Calculated properties

r2SCAN run on Ga9Mg2La3 in Immm, orthorhombic finished: volume = 21 Å³ per atom
HSE06 run on Ti9Na2O19 in C2/m, monoclinic finished: theoretical band gap = 3.8 eV
r2SCAN+U+rVV10 run on VSn2Br6 in P21/c, monoclinic finished: Curie temperature = 1.3 K, mean field temperature = 1.8 K, Curie Weiss temperature = 1.8 K, magnon bandwidth = 0.48 meV, spin wave stiffness = 2.3 meV Å², exchange stiffness = 0.01 pJ/m
r2SCAN run on ScPtAl4Ge2 in R-3m finished: states at the Fermi level per eV per atom of its element (Sc 3d) = 0.43, states at the Fermi level per eV per atom of its element (Pt 5d) = 0.082, states at the Fermi level per eV per atom of its element (Al 3p) = 0.15, states at the Fermi level per eV per atom of its element (Ge 4s) = 0.010, states at the Fermi level per eV per atom of its element (Ge 4p) = 0.13
r2SCAN run on Al4RuY2Ge2 in I4/mmm, tetragonal finished: mean Bader basin volume (Y) = 16.5 Å³, mean Bader basin volume (Ru) = 38.4 Å³, mean Bader basin volume (Al) = 9.3 Å³, mean Bader basin volume (Ge) = 32.1 Å³
r2SCAN run on NbGa11La6O28 in C2, monoclinic finished: electrons per atom (filled shells, Ga 4p) = 0.8, band centre from the valence band top (filled shells, Ga 4p) = -2.96 eV, electrons per atom (filled shells, Nb 4d) = 2.5, band centre from the valence band top (filled shells, Nb 4d) = -3.71 eV, electrons per atom (filled shells, O 2p) = 4.9, band centre from the valence band top (filled shells, O 2p) = -1.83 eV
r2SCAN shifted to the HSE06 gap run on ThLiF5 in I41/a, tetragonal finished: onset of direct absorption at 1 per μm = 9.41 eV, theoretical onset above band gap = 0.05 eV, onset of direct absorption at 10 per μm = 9.57 eV, direct absorption at 589 nm = 0.00 per μm, efficiency of an ideal solar cell 0.5 μm thick by direct absorption = 0.0 %
HSE06 run on Bi2PtS in R-3m, rhombohedral finished: theoretical band gap with spin-orbit coupling = 0.00 eV
r2SCAN run on FrLiCmO3 in Cmcm, orthorhombic finished: net moment = 6 μB per formula unit, magnetisation = 0.66 T, spin polarisation at Fermi level = 100 %
r2SCAN run on Cr2InNa3Se6 in C2/m, monoclinic finished: energy above hull = 13 meV/atom, cohesive energy = 3.38 eV/atom, density = 4.82 g/cm³
r2SCAN run on CuMnS2 in I-42d finished: resistivity times mean free path along worst axis = 20.1 ×10⁻¹⁶ Ω m², spin polarisation of current = 100 %
r2SCAN run on stannite-type SnMgCu2S4 finished: electrons per atom (filled shells, Cu 3d) = 9.8, band centre from the valence band top (filled shells, Cu 3d) = -1.70 eV, electrons per atom (filled shells, Sn 5s) = 1.2, band centre from the valence band top (filled shells, Sn 5s) = -9.19 eV, electrons per atom (filled shells, Sn 5p) = 2.0, electrons per atom (filled shells, S 3p) = 4.9
r2SCAN run on Y2Si3O3N4 in P-421m finished: hole mass (in the ab plane) = 2.6 m_e, hole mass (along c) = 1.1 m_e
r2SCAN+rVV10 run on C3H4CuN3S in P21/c, monoclinic finished: hole mass (along c) = 5.1 m_e, hole mass (along b) = 7.4 m_e
r2SCAN run on NbTa2O6 in P42/mnm, tetragonal finished: mean Bader basin volume (Ta) = 9.5 Å³, mean Bader basin volume (Nb) = 11.7 Å³, mean Bader basin volume (O) = 12.7 Å³
r2SCAN+U run on SrMn2F6 in C2/m finished: elastic constant (C11) = 81.2 GPa, elastic constant (C12) = 35.0 GPa, elastic constant (C13) = 43.8 GPa, elastic constant (C22) = 105 GPa, elastic constant (C23) = 23.4 GPa, elastic constant (C33) = 75.9 GPa
r2SCAN+rVV10 run on Cs2Sn2As2Se in C2/m finished: volume = 36 Å³ per atom
r2SCAN run on Co6Nb5Ta2 in R-3m, rhombohedral finished: mean spins with what they induce (Co) = 0.90 μB
r2SCAN run on V2Co3B2 in Cmmm finished: unscreened plasma energy of free electrons = 3.51 eV, least unscreened plasma energy over polarisations = 2.91 eV, lowest plasmon = 21.93 eV, sunlight absorbed by an opaque piece = 39 %, daylight through a 10 nm film = 15 %, width of hyperbolic range = 0.00 eV
r2SCAN+SOC run on BaK5H7 in Cmcm, orthorhombic finished: valence spin splitting = 0.00 meV, valence spin splitting coefficient α = 0.00 eV Å, conduction spin splitting = 0.00 meV, conduction spin splitting coefficient α = 0.00 eV Å
r2SCAN+rVV10 shifted to the HSE06 gap run on PbAg2Cs2Br6 in C2/m, monoclinic finished: refractive index at long wavelengths = 1.96, electronic permittivity = 3.84, refractive index at 589 nm = 2.05, birefringence at long wavelengths = 0.070, birefringence at 589 nm = 0.081, Abbe number = 13
r2SCAN run on Ti2RhSr3O9 in P4/mmm, tetragonal finished: colour CIELAB (L*) = 49, colour CIELAB (a*) = 4, colour CIELAB (b*) = -9, colour CIELAB (C*) = 10
r2SCAN+rVV10 run on Cs4CdBi2 in R-3m finished: mean Bader basin volume (Cs) = 47.6 Å³, mean Bader basin volume (Cd) = 40.4 Å³, mean Bader basin volume (Bi) = 70.0 Å³
r2SCAN run on PaCaF6 in Fm-3m, cubic finished: sizes of spin moments (with spin-orbit coupling, Pa) = 0.75 μB, net spin moment (with spin-orbit coupling) = 0.95 μB per formula unit
r2SCAN run on Rh2YGe2 in P4/nmm, tetragonal finished: nearest neighbours (Rh–Ge) = 2.40 Å, nearest neighbours (Y–Rh) = 3.18 Å
r2SCAN run on LaRhGa2 in Cmmm finished: mean Bader basin volume (La) = 22.5 Å³, mean Bader basin volume (Rh) = 21.6 Å³, mean Bader basin volume (Ga) = 19.6 Å³
r2SCAN run on double perovskite MgPb2TeO6 in R-3, rhombohedral finished: field gradient Vzz (Pb) = 5.02 ×10²¹ V/m², field gradient's asymmetry (Pb) = 0.00, field gradient Vzz (Mg) = 0.106 ×10²¹ V/m², field gradient's asymmetry (Mg) = 0.00, quadrupole coupling size (Mg) = 0.508 MHz, highest NQR line (Mg) = 0.152 MHz
r2SCAN run on ZrEuAs2 in R-3m, rhombohedral finished: reflectance (450 nm) = 34 %, reflectance (550 nm) = 41 %, reflectance (633 nm) = 40 %, reflectance (650 nm) = 40 %
r2SCAN+U run on Cu2CoAs2O8 in P-1, triclinic finished: hole mass (at 6° from a) = 1.8 m_e, hole mass (at 19° from the normal to the ac plane) = 4.9 m_e
HSE06 run on PdMnCs2Br6 in Fm-3m, cubic finished: theoretical least direct gap = 1.41 eV
r2SCAN+U run on LiAgMn2Cl6 in R3 finished: hole mass (in the ab plane) = 6.0 m_e, hole mass (along c) = 8.6 m_e
r2SCAN run on Ti3Zr3N in Fd-3m, cubic finished: net magnetic moment = 0.4 μB per atom